{"compound": "CV2", "space_group": "P-3m1", "system": "-2.4% uniaxial deformation along [11-20]", "method": "hybrid DFT (HSE06)", "remark": "doubtful", "mean Fermi velocity [10⁵ m/s]": 3.191}
{"compound": "CaPtZn2 intermetallic", "space_group": "P4/mmm", "method": "r2SCAN+SOC", "remark": "doubtful", "mean Fermi velocity [10⁵ m/s]": 7.651}
{"compound": "HfNi3 intermetallic", "space_group": "Pm-3m", "system": "fixed HfIr3 cell", "method": "optB88-vdW", "mean Fermi velocity [10⁵ m/s]": 1.508, "largest spin moment on one atom [μB]": 0.000}
{"compound": "CdLaAuGa", "space_group": "F-43m", "method": "DFT (LDA)", "remark": "doubtful", "mean Fermi velocity [10⁵ m/s]": 8.515}
{"compound": "Mg3Al", "space_group": "Pm-3m", "method": "hybrid DFT (HSE06)", "remark": "doubtful", "mean Fermi velocity [10⁵ m/s]": 10.78}
{"compound": "TiNb2Ga intermetallic", "space_group": "P4/mmm", "method": "AM05", "remark": "doubtful", "mean Fermi velocity [10⁵ m/s]": 2.791}
{"compound": "TiCuZnIn intermetallic", "space_group": "F-43m", "method": "DFT (PBEsol)", "mean Fermi velocity [10⁵ m/s]": 2.979, "shear modulus (Hill average) [GPa]": 40.11, "Young's modulus (Hill average) [GPa]": 108.1, "elastic constant C11 [GPa]": 143.4, "elastic constant C12 [GPa]": 105.9, "elastic constant C44 [GPa]": 66.42}
{"compound": "MgWRh2 intermetallic", "space_group": "P4/mmm", "system": "(100) biaxial strain, ε = +3%", "method": "DFT (r2SCAN)", "remark": "doubtful", "mean Fermi velocity [10⁵ m/s]": 5.126, "energy relative to the unstrained cell [meV/atom]": 24.48}
{"compound": "ZnAg intermetallic", "space_group": "P4/nmm", "method": "rev-vdW-DF2", "remark": "doubtful", "mean Fermi velocity [10⁵ m/s]": 11.46}
{"compound": "Sc2RuNi intermetallic", "space_group": "P4/mmm", "system": "at 5 GPa", "method": "AM05", "remark": "doubtful", "mean Fermi velocity [10⁵ m/s]": 3.901}
{"compound": "CuAg3 intermetallic", "space_group": "P-6m2", "method": "MS-PBEl", "remark": "doubtful", "mean Fermi velocity [10⁵ m/s]": 12.14}
{"compound": "Ba2ZnAu", "space_group": "P3m1", "method": "DFT (LDA)", "remark": "doubtful", "mean Fermi velocity [10⁵ m/s]": 2.378}
{"compound": "Ta2RhCo intermetallic", "space_group": "P4/mmm", "method": "SOGGA11", "remark": "doubtful", "mean Fermi velocity [10⁵ m/s]": 3.684}
{"compound": "ZnAgAl2 intermetallic", "space_group": "P4/mmm", "method": "HSEsol", "remark": "doubtful", "mean Fermi velocity [10⁵ m/s]": 11.66}
{"compound": "CaSi2 (calcium disilicide)", "space_group": "P6/mmm", "system": "fixed BaSi2 cell", "method": "PBEsol+U", "remark": "doubtful", "mean Fermi velocity [10⁵ m/s]": 7.492}
{"compound": "IrCu3 intermetallic", "space_group": "Pm-3m", "method": "hybrid DFT (HSE06)", "mean Fermi velocity [10⁵ m/s]": 4.356, "shear modulus (Hill average) [GPa]": 49.42, "Young's modulus (Hill average) [GPa]": 136.3, "elastic constant C11 [GPa]": 206.2, "elastic constant C12 [GPa]": 179.7, "elastic constant C44 [GPa]": 109.3}
{"compound": "NiAs-type scandium monotelluride", "method": "DFT (LDA)", "remark": "doubtful", "mean Fermi velocity [10⁵ m/s]": 3.177}
{"compound": "AlGa intermetallic", "space_group": "P-6m2", "method": "DFT (PBEsol)", "remark": "doubtful", "mean Fermi velocity [10⁵ m/s]": 14.69}
{"compound": "hcp platinum", "method": "optB86b-vdW", "mean Fermi velocity [10⁵ m/s]": 3.444}
{"compound": "PdIn", "space_group": "P63/mmc", "method": "DFT (LDA)", "remark": "doubtful", "mean Fermi velocity [10⁵ m/s]": 8.825}
{"compound": "Ba2IrCu intermetallic", "space_group": "R3m", "method": "DFT (r2SCAN)", "remark": "doubtful", "mean Fermi velocity [10⁵ m/s]": 2.715}
{"compound": "Sr2PtZn intermetallic", "space_group": "P4/mmm", "method": "DFT (r2SCAN)", "remark": "doubtful", "mean Fermi velocity [10⁵ m/s]": 5.759}
{"compound": "Mg2ZnIn", "space_group": "Cmmm", "system": "on the lattice of Mg2AuIn", "method": "hybrid DFT (HSE06)", "remark": "doubtful", "mean Fermi velocity [10⁵ m/s]": 11.70}
{"compound": "alpha-tantalum hemicarbide", "space_group": "P-3m1", "method": "hybrid DFT (HSE06)", "remark": "doubtful", "mean Fermi velocity [10⁵ m/s]": 4.748}
{"compound": "TiPd", "space_group": "P4/nmm", "method": "r2SCAN+SOC", "remark": "doubtful", "mean Fermi velocity [10⁵ m/s]": 2.336}
{"compound": "YRhC2 (yttrium rhodium carbide)", "space_group": "Amm2", "system": "-1% uniaxial deformation along [010]", "method": "LDA+SOC", "remark": "doubtful", "mean Fermi velocity [10⁵ m/s]": 3.492}
{"compound": "Mn2AlGe", "space_group": "I4mm", "system": "+2% uniaxial strain along [110]", "method": "optPBE-vdW", "mean Fermi velocity [10⁵ m/s]": 1.810, "energy relative to the unstrained cell [meV/atom]": 3.649, "uniaxial stress, positive in tension [GPa]": 4.412}
{"compound": "Sr2RhAg", "space_group": "P4/mmm", "method": "HISS", "mean Fermi velocity [10⁵ m/s]": 7.975, "shear modulus (Hill average) [GPa]": 16.68, "Young's modulus (Hill average) [GPa]": 43.78, "elastic constant C11 [GPa]": 60.05, "elastic constant C12 [GPa]": 29.88, "elastic constant C13 [GPa]": 28.40}
{"compound": "Ca3Al intermetallic", "space_group": "Pm-3m", "method": "vdW-DF3-opt1", "mean Fermi velocity [10⁵ m/s]": 2.156}
{"compound": "NiP", "space_group": "Cmcm", "method": "DFT (r2SCAN)", "mean Fermi velocity [10⁵ m/s]": 6.881}
{"compound": "L10 NiFe", "space_group": "P4/mmm", "system": "+0.5% biaxial strain in the (110) plane", "method": "DFT (r2SCAN)", "remark": "doubtful", "mean Fermi velocity [10⁵ m/s]": 4.922}
{"compound": "AgCdSn intermetallic", "space_group": "I4mm", "method": "r2SCAN+SOC", "remark": "doubtful", "mean Fermi velocity [10⁵ m/s]": 10.87}